DFT results

Q: What does r²SCAN give for CaMgY2O8 (#8)?
A: The enthalpy of mixing ΔH_mix from the Cm end members CaYO4 and MgYO4 is -4.690 meV atom⁻¹.